| Crystal | Symmetry | System | Functional | on-site force constant along the stiffest axis (all other atoms fixed) [eV/Å²] | Self-force constant along the middle principal axis with the rest of the lattice frozen [eV/Å²] | Smallest eigenvalue of the on-site force-constant matrix with all other atoms held fixed [eV/Å²] |
|---|---|---|---|---|---|---|
| baddeleyite-type hafnium(IV) oxide | - | Si replacing Hf complexed with interstitial F, charge -1, C1 symmetry, atom: the defect's Si, with 1 F, 3 O and 1 Hf as neighbours | DFT (r2SCAN) | 63.5 | 52.9 | 41.7 |
| elemental silicon-I | - | substitutional S dopant complexed with interstitial O, charge +1, C1 symmetry, atom: the defect's O, with 2 Si as neighbours | DFT (r2SCAN) | 57.4 | 4.90 | 1.72 |
| 4H-carborundum | #186 | B replacing C complexed with O replacing C, 4H polytype, charge -1, C1 symmetry, atom: the defect's B, with 4 Si as neighbours | DFT (r2SCAN) | 25.3 | 24.1 | 20.2 |
| β-trisilicon tetranitride | - | B replacing Si complexed with C replacing N, charge +2, C1 symmetry, atom: the defect's C, with 1 N and 2 Si as neighbours | DFT (r2SCAN) | 46.3 | 31.7 | 13.7 |
| α-quartz silicon(IV) oxide | #154 | C replacing Si complexed with N replacing O, charge 0, C1 symmetry, atom: the defect's C, with 3 O and 1 N as neighbours | DFT (r2SCAN) | 42.0 | 37.3 | 31.8 |